Calculated properties

crystal	space group	system	theory	remark	result
initially bare Mo(100), after adsorbing 15.2 Cl per nm²	-	removal of one surface atom as MoCl5(g), 0.79 nm² cell	rev-vdW-DF2//r2SCAN+rVV10	not checked against measurements; a rebuilt layer, which a real surface needn't reach; an upper bound; r2SCAN+rVV10's magnetism here may be an artefact	ΔE_rem (minimum over sites found, any ligands supplied by the surface) 1.35 eV
amorphous In-Ga-Zn oxide (In:Ga:Zn = 3:2:1)	-	Zn atom (bonded to 5 O at 1.93 to 2.21 Å), defect-free, quenched sample 1	DFT-r2SCAN	such values missed their lab check; a learned potential made the glass	⁶⁷Zn NMR quadrupolar coupling parameter C_Q -16.6 MHz; asymmetry parameter η of the electric field gradient tensor 0.74
amorphous ternary oxide containing indium and gallium in a mole ratio of 1 to 1	-	O atom (neighbours Ga at 1.82 Å (which has 4 O), Ga at 1.90 Å (4 O), In at 2.25 Å (5 O), In at 2.56 Å (7 O); 2.57 Å from the defect) at an O vacancy (charge +2; the missing O was bonded to 2 In and 1 Ga; nearest metals Ga at 2.5 Å, In at 2.5 Å, In at 2.6 Å, Ga at 2.7 Å and In at 3.4 Å), 1 eV broadening, energy scale calibrated to ZnO's measured peak	LAK with a full core hole on r2SCAN geometries	not checked against measurements; a learned potential made the glass	absolute height of the 1st of 4 peaks in the oxygen K-edge absorption spectrum 1.06 Mb; O K-edge XAS peak cross-section (peak 2 of 4) 0.84 Mb; O K-edge absorption cross section at the 3rd of 4 peaks 0.55 Mb; cross section at the 4th of 4 maxima in the O K-edge XANES 0.34 Mb
cubic BAs	-	phosphorus atom occupying a boron lattice site	DFT-r2SCAN	-	d_min(P–As), q = +2 2.26 Å; displacement of P from the lattice site in charge state +2 0.03 Å; d_min(P–As), q = +1 2.27 Å; displacement of P from the lattice site in charge state +1 0.05 Å
OH-terminated amorphous Al₂O₃ (7.2 OH nm⁻²)	-	reaction O-H* + BCl3 → O-BCl2* + HCl, 1.11 nm² cell	r2SCAN+rVV10	this method missed its lab check on barriers; a lower path may exist; includes a surface proton's move; one patch of a glass that a learned potential made; other bonds change too; the saddle may be that of another motion; the slab has a lower form	energy barrier with respect to the adsorbed state 0.65 eV
AlH(acetylacetonate) adsorbed on Al/Ir-terminated IrAl(110)	-	acac: acetylacetonate	optB88-vdW//rev-vdW-DF2	the same calculation in rev-vdW-DF2 missed its lab check; a bond is so stretched that an adsorbate may be little more than its pieces	formation energy relative to Al(s), CH₄(g), H₂O(g) and H₂(g) 0.76 eV
reaction ReH₄⁺(g) → ReH₃⁺(g) + H(g)	-	-	ωB97M-V//ωB97X-D3(BJ)	not checked against measurements	dissociation energy at 0 K 2.34 eV
Al-terminated Al₃Ti(110) surface with adsorbed Al(CH₃CH(CH₂)CH₃)Cl	-	-	r2SCAN+rVV10//rev-vdW-DF2	the same calculation in rev-vdW-DF2 missed its lab check	formation energy relative to Al(s), CH₄(g), HCl(g) and H₂(g) 0.34 eV
cyclo[CH(SiI)CHCHCHCH]* → C5H5* + SiI* on the Si-terminated PtSi(011) surface (b < a < c)	-	-	r2SCAN+rVV10//rev-vdW-DF2	not checked against measurements	ΔE_rxn (species adsorbed separately) 0.38 eV
C_O close to the interface of the a-SiO₂/a-InGaZnO₄ heterostructure, model no. 2	-	4.0 Å into the amorphous InGaZnO4 from interface 1	TASK	one site in one model; shallow levels aren't counted; includes a wider rearrangement of the stack	equilibrium trap charge state with EF at Ev of a-InGaZnO₄ 4 e; stable charge q with the Fermi energy at the amorphous InGaZnO₄ conduction-band edge -2 e
one Ti atom on defect-free freestanding single-layer 1T-PtS₂	-	-	rev-vdW-DF2 on r2SCAN+rVV10 geometries	not checked against measurements; may not be converged; a trap on the path costs more to leave	penetration barrier through the sheet from the landing site 0.40 eV
amorphous oxide with a metal composition of In:Ga:Zn = 1:3:6	-	Ga atom (bonded to 4 O; 2.83 Å from the defect) at an O vacancy holding one H (charge +1; as H on metal; the missing O was bonded to 1 Ga and 3 Zn; nearest metals Zn at 1.8 Å, Zn at 1.9 Å, Zn at 2.3 Å, Ga at 2.8 Å and Zn at 3.3 Å)	LAK on r2SCAN geometries	such values missed their lab check; a learned potential made the glass	⁷¹Ga C_Q 25.4 MHz
the reaction Al(MeCp)Cl* → AlCl* + (MeCp)* on Al/Sc-terminated Al3Sc(111)	-	-	optB88-vdW//rev-vdW-DF2	the same calculation in rev-vdW-DF2 missed its lab check; the saddle is mainly another motion than the bond's breaking	intrinsic activation energy of the surface step, from the adsorbed reactant 0.28 eV
Ru(CH₃) on the (0001) surface of ruthenium	-	-	optB88-vdW//rev-vdW-DF2	the same calculation in rev-vdW-DF2 missed its lab check	E_form (ref. Ru(s), CH₄(g), H₂(g)) 1.32 eV
InAs (F-43m) with Sn replacing 1.56% of the In atoms (2.8×10²⁰ cm⁻³)	-	periodic array of neutral dopants, at the undoped r2SCAN+rVV10 lattice	DFT-r2SCAN	the same calculation in HSE06 missed its lab check	relative change in optical effective mass due to spin-orbit coupling for the undoped host with rigid bands at the same electron density 0.0 %
the reaction Ni(EtCp)2* + O* → Ni(cyclo[C(CHCH3)CHCHCHCH])(EtCp)* + OH* on Ni(111)	-	-	rev-vdW-DF2	this method missed its lab check; the barrier may be too low, as DFT didn't follow the whole path	ΔE‡ from the separately adsorbed reactants 0.92 eV
amorphous InGaZnO₄ with a low mass density of 5.53 g cm⁻³	-	O atom (bonded to 1 Ga and 3 Zn; 3.72 Å from the defect) at an O vacancy holding two H (charge +2; as one H on metal and a hydroxyl; the missing O was bonded to 1 In and 2 Ga; nearest metals Ga at 1.7 Å, In at 2.2 Å, Ga at 2.5 Å, Zn at 3.0 Å and Ga at 3.5 Å)	DFT-r2SCAN	not checked against measurements; a learned potential made the glass; without the cell's charged background, about 0.2 eV higher per unit of positive charge; with the core hole its sign may differ	initial-state O 1s core-level shift (CLS) from the mean O binding energy in the defect-free film 1.11 eV; initial-state contribution to the O 1s binding energy shift, referenced to the same atom with no defect present -0.06 eV
IrSi(011) surface step from SiH₄* + F* to SiH₃* + HF* (terminating layer Si, crystal axes b < a < c)	-	-	harmonic transition-state theory on r2SCAN+rVV10//rev-vdW-DF2	the same calculation in rev-vdW-DF2 missed its lab check on barriers	log10(kf/s⁻¹) at 200 °C, per site at unit coverages -6.1; log10(kf/s⁻¹) at 300 °C, per site at unit coverages -3.0; log10(kf/s⁻¹) at 400 °C, per site at unit coverages -0.8; log₁₀(k_−1/s⁻¹), reverse step, per site with θ = 1 for each reacting adsorbate, T = 300 °C -1.7
the gas-phase dissociative ionization e⁻ + ZnMe(SiMe3) → ZnMe⁺ + SiMe3 + 2 e⁻	-	-	PBE0-D3(BJ)//ωB97X-D3(BJ)	not checked against measurements	0 K thermochemical threshold energy 10.09 eV
amorphous In-Ga-Zn oxide (In:Ga:Zn = 1:1:2)	-	Ga atom (neighbours O at 1.79, 1.84, 1.85 and 1.87 Å; nearest metal Zn at 2.63 Å), defect-free, quenched sample 6	DFT-r2SCAN	not checked against measurements; a learned potential made the glass	initial-state Ga 1s core-level shift (CLS) from the mean Ga binding energy in the defect-free film -0.49 eV
amorphous TiO2 with 4.1 OH per nm²	-	reaction O-[C5H13O2Si]* + MoCl5 → O-MoCl4* + [C5H13O2Si]Cl* at a full inhibitor layer of trimethoxy(propyl)silane (bound by Si(nPr)(OMe)3 + H* → SiC5H13O2* + CH4O; 2.0 per nm²), less one molecule per cell,, 1.46 nm² cell, gas at 10 Pa	transition-state theory on r2SCAN+rVV10	not checked against measurements; from a constrained structure, not a true saddle; one patch of a glass that a learned potential made; the true top may be higher; with estimated vibrations	log10(A / s⁻¹) for the reaction from the adsorbed state at 400 °C 13.2; log10 of the rate constant from the adsorbed state in s⁻¹ at 400 °C 3.4
NiSi	Pnma, No. 62	free-standing 1.17 nm thick (010) film, 7 atomic layers, with 3.5 F atoms/nm² adsorbed in an ordered layer on the top face	RPBE on rescaled r2SCAN geometries	this method missed its lab check on elements' work functions	electron work function W, mean of the top and bottom sides 4.90 eV
diamond cubic Si	Fd-3m	vacancy of Si next to a vacancy of Si, net spin 1 μB at charge +1 and 0 μB at charge 0	DFT-HSE06	may be a broken-symmetry spin state; such values missed their lab check	emission bandwidth at 0 K for electron capture by a center of charge +1 0.12 eV; emission linewidth at 0 K for hole capture by the 0 charge state 0.06 eV
TaH2(NH2)Cp2 adsorbed on N-terminated ε-TaN(10-11)	-	-	rev-vdW-DF2	-	maximum Ta-C bond length within the adsorbate 2.62 Å; d_C–H of the adsorbed species 1.15 Å; maximum Ta-H bond length within the adsorbate 2.00 Å; d_Ta–N of the adsorbed species 2.35 Å
gaseous Mg(OH)(OMe)	-	name: hydroxo(methoxo)magnesium	CCSD(T)//ωB97X-D3(BJ)	not checked against measurements	vertical ionization potential 9.85 eV; first adiabatic ionization energy 9.40 eV; adiabatic electron affinity 0.31 eV; vertical detachment energy of the anion 0.94 eV
β-Si₃N₄	P6₃/m, No. 176	complex of a germanium atom occupying a silicon lattice site and a phosphorus atom occupying a silicon lattice site, charge -1, atom: N with 1 Si at 1.73 Å, 1 P at 1.74 Å and 1 Ge at 1.83 Å, 1.7 Å from the defect	HSE06 ΔSCF on r2SCAN geometries	such values missed their lab check	N 1s binding energy shift with respect to the corresponding site in the pristine bulk -0.46 eV; N 1s BE shift referenced to the mean over N sites in the pristine host -0.36 eV
SiO₂	P3₁21, No. 152	α-quartz structure, in tension along [2-1-10], other stresses relaxed	DFT-r2SCAN	past the first instability in r2SCAN	min. Si-O distance at max. stress (neighbors defined at zero strain) 1.62 Å; maximum Si–O bond length at peak stress (bonds as defined in the unstrained crystal) 1.85 Å
isolated neutral Be–Ba diatomic system	-	lowest electronic state found, head-on collision, by centre-of-mass energy	scalar-relativistic MP2	not checked against measurements	r_min at 1 eV 2.540 Å; r_min at 30 eV 1.196 Å; r_min at 100 eV 0.861 Å; r_min at 300 eV 0.606 Å; r_min at 1000 eV 0.3849 Å; r_min at 3000 eV 0.2387 Å
hydroxylated monoclinic HfO₂(1̄11) surface (2.3 terminal OH/nm², 2.3 bridging OH/nm²)	-	Zn atom (in C2H5Zn; bonded to C, and to 2 O of the surface) of the adsorbed product of the step O-H* + ZnEt2 → O-ZnEt* + C2H6, coverage 0.76 per nm²	PBEsol ΔSCF on r2SCAN+rVV10 geometries	its lab check passed, but had no case like this; its calibration, in a metal, may not carry over; the product may have lower forms	binding energy Eb of the zinc 2p3/2 level with respect to the vacuum level of the surface without adsorbates (calibrated to one measured line) 1026.75 eV
bare RuAl(110)	-	C atom (bonded to O and Co, and to 2 Ru and Al of the surface; one of 2 alike) of intact adsorbed Co(CO)3(NO), coverage 1.00 per nm²	r2SCAN+rVV10	at best metastable, as a reacted form is lower	r(C-O) 1.23 Å; r(C-Co) 1.92 Å; minimum C–Ru bond distance to the substrate 2.11 Å; C-Ru bond length to surface (max) 2.23 Å; distance from adsorbate C to the bonded surface Al atom 2.24 Å; perpendicular height above the outermost heavy atom of the adsorbate-free substrate 1.6 Å
the aqueous equilibrium [In(OH)2(H2O)4]⁺ ⇌ [In(OH)3(H2O)3] + H⁺	-	-	ωB97M-V/SMD//B3LYP-D4 with 12 explicit outer waters	this method missed its lab check; the method's mean absolute error on like measurements is 1.6 log units	acidity constant pK_a at 25 °C 7.7; ΔG° of reaction at 25 °C 44.1 kJ mol⁻¹
gas-phase dissociation SnH2(NMe3) → SnH(NMe3) + H	-	-	ωB97M-V//ωB97X-D3(BJ)	not checked against measurements	ΔE_diss(0 K) 2.79 eV